O vacancy near the interface of orthorhombic Hf0.5Zr0.5O2(100) on amorphous SiO2, 1.8 Å from interface 1 on the o-Hf0.5Zr0.5O2 side, site with 2 Hf and 1 Zr neighbours / HISS (remark: one site in one model; a metastable level in HSE06; the same calculation in HSE06 missed its lab check) / transition level above valence band of orthorhombic Hf0.5Zr0.5O2 (+1/0): 4.67 eV / transition level above valence band of orthorhombic Hf0.5Zr0.5O2 (0/-1): 5.96 eV / transition level above valence band of orthorhombic Hf0.5Zr0.5O2 (-1/-2): 5.87 eV